LDA run on HfO₂:Sr (tetragonal P42/nmc, 6.25 cat.% Sr, compensating V_O at 3.12% of O sites, dopants sequentially filling adjacent cation planes ⊥ polar-phase c axis), Hf₃₀Sr₂O₆₂ periodic cell, no epitaxial constraint, relaxed lattice (remark: not checked against measurements; the tetragonal cell is distorted, and is tetragonal only on average) finished: mean electronic dielectric constant = 5.06
transition-state theory on ωB97M(2)//PBE0-D3(BJ) run on the gas-phase reaction VF4 + H2O → VF3(OH) + HF (remark: not checked against measurements; the barrier from the reactants' complex may be much higher) finished: base-10 logarithm of the per-molecule reaction rate in s⁻¹ at 200 °C and p(co-reactant) = 100 Pa = -0.4, base-10 logarithm of the per-molecule reaction rate in s⁻¹ at 300 °C and p(co-reactant) = 100 Pa = 0.2, base-10 logarithm of the per-molecule reaction rate in s⁻¹ at 400 °C and p(co-reactant) = 100 Pa = 0.5
transition-state theory on HSE06-D3(BJ)//r2SCAN+rVV10 run on H-terminated GaP(001)-(2×2), reaction Al(CH3)3(g) + H* → Al(CH3)2* + CH4(g) (exchange with a surface group; the molecule's C atom bonds to the surface group's H atom, and the rest of the molecule stays on the surface) at a surface P atom, a single H on every dimer, surface cell of 1.18 nm² (remark: not checked against measurements) finished: log10 of the number of barrier crossings per second per free site from the gas at 1 Torr, 400 °C = 2.3, log10 of the number of barrier crossings per second per free site from the gas at 1 Torr, 550 °C = 1.9, log10 of the number of barrier crossings per second per free site from the gas at 1 Torr, 700 °C = 1.7, base-10 logarithm of the rate constant (s⁻¹) at 400 °C, with the adsorbed state as the initial state = 6.2, base-10 logarithm of the rate constant (s⁻¹) at 550 °C, with the adsorbed state as the initial state = 7.4, base-10 logarithm of the rate constant (s⁻¹) at 700 °C, with the adsorbed state as the initial state = 8.1
r2SCAN+rVV10 run on F adsorbed on clean Ru(0001), coverage 11.9 nm⁻², removal of one surface atom as RuF5(g), in-plane supercell area: 0.76 nm2 (remark: not checked against measurements; an upper bound) finished: minimum removal energy over the sites sampled, any ligands coming from the surface = 6.59 eV
transition-state theory on ωB97M-V//PBE0-D3(BJ) run on gas-phase reaction AlH3(NEtMe2) + HF → AlH2F(NEtMe2) + H2 (remark: not checked against measurements; the reactants first form a complex; the barrier from the reactants' complex may be much higher) finished: base-10 logarithm of the per-molecule reaction rate in s⁻¹ at 200 °C and p(co-reactant) = 100 Pa = 2.4, base-10 logarithm of the per-molecule reaction rate in s⁻¹ at 300 °C and p(co-reactant) = 100 Pa = 2.3, base-10 logarithm of the per-molecule reaction rate in s⁻¹ at 400 °C and p(co-reactant) = 100 Pa = 2.3
ωB97M-V//PBE0-D3(BJ) run on the gas-phase reaction Si(NEtMe)4 + NH3 → Si(NH2)(NEtMe)3 + HNEtMe (remark: not checked against measurements) finished: reaction enthalpy at 298 K = 9.8 kJ mol⁻¹, reaction Gibbs free energy at 298 K and 1 bar = -4 kJ mol⁻¹, reaction Gibbs free energy at 500 K and 1 bar = -14 kJ mol⁻¹, reaction Gibbs free energy at 700 K and 1 bar = -25 kJ mol⁻¹
HSE06 run on nitrided Si(001)/SiO₂ stack, Si atom (bonded to 3 Si at 2.34 to 2.37 Å; 0.0 Å from the defect's centre; 0.3 Å into the Si from the interface) at a Si dangling bond (backed by three Si, a model of the Pb1 centre) (charge -1; 0.3 Å into the Si from the interface) in a stack (remark: one small model of the interface) finished: ground-state IAO charge of Si = -0.37 e
transition-state theory on r2SCAN+rVV10 run on a-HfO₂ slab with 6.7 surface OH per nm², reaction O-H* + Hf(MeCp)2Me(OMe) → O-Hf(MeCp)2Me* + MeOH (Hf(MeCp)2Me(OMe) = methoxo(methyl)bis(methylcyclopentadienyl)hafnium) at a full inhibitor layer of butanethiol (bound by BuSH + OH* → C4H9S* + H2O; 3.3 per nm²), 10 Pa gas pressure, 1.19 nm² cell (remark: not checked against measurements; a surface atom is drawn up, over an unknown barrier; an unconfirmed saddle; one patch of a glass that a learned potential made; with estimated vibrations) finished: log10 of the pre-exponential factor for the reaction from the adsorbed state in s⁻¹ at 250 °C = 10.3, log10[k(250 °C)/s⁻¹] for the adsorbed precursor state reacting = -6.1
HSE06 run on 4H-SiC (P63mc), interstitial N next to interstitial O, 4H polytype, charge 0, spin 1/2, about Cs symmetry, nucleus: C with 4 Si at 1.84 to 1.93 Å, 3.14 Å from the atom with the most spin, mean of 2 alike (remark: this charge is never the stable one) finished: A_iso(¹³C) = 26.7 MHz, ¹³C anisotropic hyperfine parameter b (A∥ = a + 2b) = 3.92 MHz, Voronoi spin population of the atom = 0.036 electrons, s contribution to the site's PAW-sphere spin magnetisation = 0.004 electrons, spin-up minus spin-down p occupation in the atom's PAW sphere = 0.021 electrons
ωB97M-V//PBE0-D3(BJ) run on gas-phase reaction As(NEt2)3 → AsH(NEt2)2 + EtN=CHMe (remark: not checked against measurements) finished: reaction enthalpy at 298 K = 78.9 kJ mol⁻¹, reaction Gibbs free energy at 298 K and 1 bar = 18 kJ mol⁻¹, reaction Gibbs free energy at 500 K and 1 bar = -25 kJ mol⁻¹, reaction Gibbs free energy at 700 K and 1 bar = -68 kJ mol⁻¹
r2SCAN run on low-density amorphous structure of InGaZnO₄ at 5.24 grams per cubic centimetre, Ga atom (with a share of the trapped electrons; neighbours O at 1.88, 1.90 and 1.96 Å; nearest metal Zn at 2.51 Å; 1.62 Å from the defect) at an O vacancy (charge 0; the missing O was bonded to 2 In, 1 Ga and 1 Zn; nearest metals Ga at 1.6 Å, Zn at 1.7 Å, In at 2.5 Å, In at 3.2 Å and Ga at 3.8 Å) (remark: such values missed their lab check; a learned potential made the glass) finished: C_Q (e²qQ/h) of ⁷¹Ga = -20.6 MHz, quadrupolar asymmetry = 0.60
CCSD(T)//ωB97X-D3(BJ) run on gas-phase DI channel e⁻ + RuOI₂ → 2e⁻ + RuOI⁺ + I (remark: not checked against measurements; some of this molecule's thresholds have a large triples correction; a ground state's spin is unsure) finished: thermochemical threshold E_th(0 K) = 11.36 eV
PBEsol run on β-Si₃N₄(0001) surface terminated with 6.0 NH₂ and 6.0 NH per nm², band of the Si-N stretch of NH2 bonded to Si (mixed with the motion of the slab's own bonds; bend of NH bonded to two Si; one mode per cell) at the reacting site after the step N-HfCl3* + NH3 → N-HfCl2(NH2)* + HCl (earlier: HfCl4 binds at N-H and loses Cl as HCl), slab model with a cell area of 1.5 nm² (remark: the product may have lower forms) finished: mean internuclear distance r of the bonds taking part in the stretch = 1.745 Å
RPBE//r2SCAN+rVV10 run on clean iridium (111) surface, reaction AlHMe2 → AlMe2* + H* (dissociative adsorption), 1.02 nm² simulation cell (remark: r2SCAN+rVV10 missed its lab check on barriers; a higher saddle may lie on the way; the saddle covers only a later part of the step; the saddle may be that of another motion) finished: activation energy from the start of the reaction path = 0.04 eV, apparent activation energy (TS relative to the separated reactants) = -2.20 eV
CCSD(T)//ωB97X-D3(BJ) run on the gas-phase dissociative electron attachment e⁻ + GeMe2Br → GeMeBr⁻ + CH3 (remark: not checked against measurements) finished: thermochemical threshold E_th(0 K) = 0.57 eV
r2SCAN ΔSCF on r2SCAN+rVV10 geometries run on pristine tungsten (110) substrate, C atom (bonded to 3 H and O) of intact adsorbed MeOH, coverage 0.88 × 10¹⁴ cm⁻² (remark: its lab check passed, but had no case like this) finished: carbon 1s electron binding energy below the Fermi level after calibration against a single experimental peak = 286.58 eV
r2SCAN+rVV10 run on HNMe2 adsorbed on fluorinated β-Ga2O3(010), with 2.9 terminal F and 8.7 bridging F per nm², intact molecule, surface coverage 0.73 nm^-2 (remark: the surface is metastable, as it has a lower form) finished: q_ads (Bader, net) = 0.25 e, vacuum-level change caused by the adsorbate = -0.91 eV
r2SCAN-D4//ωB97X-D3(BJ) run on reaction GeHCl₂(g) + e⁻ → GeHCl(g) + Cl⁻(g) (remark: not checked against measurements) finished: thermochemical threshold E_th(0 K) = -0.77 eV
HSE06 on r2SCAN geometries run on amorphous mixed oxide of indium, gallium and zinc in the atomic proportions 4:2:3, O atom (bonded to 1 In and 2 Ga; 3.27 Å from the defect) at interstitial H (charge +1; as a hydroxyl; nearest metals Zn at 2.5 Å, Zn at 2.7 Å, Zn at 2.8 Å, In at 2.9 Å and Ga at 3.6 Å) (remark: such values missed their lab check; a learned potential made the glass; the sign means little, as η is near 1) finished: ¹⁷O C_Q = 5.27 MHz
r2SCAN+rVV10 run on rutile TiO2 with 1 Zr for Ti in 8 formula units, (001) film at +2% biaxial strain, space group C2, the ideal rutile cell's axes a ≤ b (remark: not checked against measurements; functionals disagree on how polar it is; undoped rutile TiO2 comes out much too soft; includes local shifts around the defects) finished: mean polar displacement Δ_Ti along a = 0.024 Å, average polar shift of Ti in the b direction = 0.024 Å, mean Ti polar displacement ⟨u_c⟩ = 0.000 Å
RPBE on rescaled r2SCAN geometries run on zirconium nitride (ZrN) (Fm3̄m, #225), substrate-free layer, 0.23 nm thick, parallel to the (100) plane, thickness 1 ML, temperature 300 K, current direction [011] (remark: not checked against measurements; a slightly lower magnetic state may exist) finished: ballistic conductance divided by width (G_b/W) = 4.49 G₀/nm, specific ballistic conductance G_b/A = 1.51 ×10¹⁵ S/m², specific ballistic conductance (G/A) divided by its bulk value = 1.36, conductivity ratio σ/σ_bulk assuming equal, constant relaxation times = 0.753
r2SCAN ΔSCF run on amorphous mixed oxide of indium, gallium and zinc in the atomic proportions 4:1:1, O atom (neighbours Ga at 1.96 Å (which has 4 O), In at 2.11 Å (5 O), In at 2.16 Å (5 O), In at 2.65 Å (6 O); 1.96 Å from the defect) at an O vacancy (charge +2; the missing O was bonded to 3 In and 1 Ga; nearest metals In at 2.2 Å, In at 2.3 Å, In at 2.4 Å, Ga at 2.4 Å and In at 3.1 Å) (remark: not checked against measurements; a learned potential made the glass; without the cell's charged background, about 0.2 eV higher per unit of positive charge) finished: oxygen 1s core-level binding energy minus its mean value in the film without defects = 0.65 eV
HSE06 (relaxed in HSE06) run on Cl_i in a-In-Ga-Zn-O (In:Ga:Zn = 2:3:1), at a site where it rests at charge -1 as a chloride ion, with Cl bonded to Zn at 2.30 Å, Zn at 2.41 Å, Ga at 2.58 Å, Fermi level at the conduction band minimum, against ½Cl2 (remark: a learned potential made the glass; not checked against measurements; one site in one model) finished: formation energy at charge -1 = 0.24 eV
HSE06 run on C (Fd-3m), As on C's site next to a vacancy of C, charge 0, spin 1/2, about C2h symmetry, nucleus: C with 3 C at 1.51 to 1.55 Å and 1 As at 1.99 Å, 2.74 Å from the atom with the most spin, mean of 2 alike finished: principal ¹³C hyperfine coupling constant of smallest magnitude = -14.6 MHz, intermediate-magnitude principal value of the ¹³C hyperfine tensor = -15.3 MHz, ¹³C hyperfine principal value A_zz (largest in magnitude) = -21.5 MHz, part of the ¹³C hyperfine constant a_iso due to core-electron spin polarization = 2.21 MHz
RPBE run on Ru at the Σ9 (221)[1-10] symmetric tilt grain boundary in bcc Mo, one solute atom per 0.89 nm² (remark: only its sign in r2SCAN was checked against measurements) finished: Rice-Wang strengthening energy per solute atom (positive = strengthening, negative = embrittling), solute in its most stable site on either fracture surface = 0.44 eV
transition-state theory with Eckart tunneling on PW6B95-D3(BJ)//ωB97X-D3(BJ) run on the gas-phase reaction MoO2Br2 + B(OH)(OSiH3)2 → MoO2(OB(OSiH3)2)Br + HBr, second reactant: a molecular model of boron's hydroxyl; surface modeled: silica (remark: not checked against measurements; another of the model's groups binds in the highest saddle, which may lie too low) finished: log10 of the bimolecular rate constant in cm³/(molecule·s) at 100 °C (high-pressure limit) = -23.8, log10 of the bimolecular rate constant in cm³/(molecule·s) at 200 °C (high-pressure limit) = -22.2, log10 of the bimolecular rate constant in cm³/(molecule·s) at 300 °C (high-pressure limit) = -21.1, log10 of the bimolecular rate constant in cm³/(molecule·s) at 400 °C (high-pressure limit) = -20.3
transition-state theory on HSE06-D3(BJ)//r2SCAN+rVV10 run on dehydrated amorphous SiO₂ with 1.4 free OH groups per nm² and strained, exposed Si atoms, reaction HfCl4 → HfCl3* + Cl* at a full inhibitor layer of aniline (bound by aniline → C6H6N* + H*; 1.4 per nm²), less one molecule per cell,, 10 Pa gas pressure, 1.45 nm² cell (remark: not checked against measurements; one patch of a glass that a learned potential made; the slab has a lower form; with estimated vibrations) finished: log10(net TOF / s⁻¹) at 150 °C, without competing reactions = 4.2, log10(net TOF / s⁻¹) at 250 °C, without competing reactions = 4.1, log10(net TOF / s⁻¹) at 350 °C, without competing reactions = 4.1
HSE06 on r2SCAN geometries run on amorphous Ga-Zn oxide (Ga:Zn = 1:2), O atom (bonded to 1 Ga and 2 Zn at 1.88 to 1.99 Å), defect-free, quenched sample 2 (remark: such values missed their lab check; a learned potential made the glass) finished: ¹⁷O C_Q = 5.16 MHz
LDA run on wurtzite Ga₀.₇₅Sc₀.₂₅N doped with 12.5% Y on the cation sites, zero pressure, single Ga₃₀Sc₁₂Y₆N₄₈ SQS realization, uniform (no nucleation or domain walls) switching through the layered hexagonal structure finished: spontaneous polarisation along c, taken as half the switched charge = 108.1 μC/cm2
RPBE//rev-vdW-DF2 run on CH₃C(O)CHC(CH₂)O(ads) → CH₃C(CH)O(ads) + CH₂CO(ads) on Cu(111) (remark: not checked against measurements) finished: reaction energy for separately adsorbed reactants and products = 0.72 eV
HSE06 run on interstitial hydrogen near the interface between Si₄O₅N₂ and Si(001), d = 2.5 Å into Si from interface 2, 2-fold Si coordination for q = +1, 1-fold for q = -1 (remark: one site in one model; its depth differs with its charge) finished: net spin magnetic moment in charge state -1 = 0.00 Bohr magnetons, d_min of the H atom (bond to Si, q = -1) = 1.567 Å, IAO charge of the H atom, charge state -1 = -0.19 e
rev-vdW-DF2 run on the reaction RhCl(PF3)* → RhCl* + PF3* on Rh(111) precovered with 6.0 O per nm², 1.01 nm² cell (remark: the barrier may be too high, as the path starts above the reactants' lowest state; the layer rearranges into a higher form than its reference, and a lower one may exist; the barrier may be too low, as DFT didn't follow the whole path) finished: length of the breaking Rh-P bond in the transition state = 3.11 Å, absolute value of the transition-state imaginary frequency, frozen slab = 44 cm-1, q_Bader(ads) at the TS = -0.05 e, zero-point vibrational energy correction to the forward reaction barrier = -0.03 eV